Simulation summary

At the DFT (r2SCAN) level, Nb5SnGe2 (I4/mcm) shows a volume of 17.7 Å³/atom.